monoclinic LiCrS2 (C2/m), -0.8% equibiaxial strain in (001) / MACE-MPA-0 (machine-learned potential) / strain energy: 1.160 meV atom⁻¹ / half-trace of the in-plane stress tensor (compression negative): -1.456 GPa
Cd4Hg2SeS5 (P3m1), +4.5% biaxial strain in the (11-20) plane, other dimensions held / DFT (PBE) / strain energy: 35.60 meV atom⁻¹ / half-trace of the in-plane stress tensor (compression negative): 4.202 GPa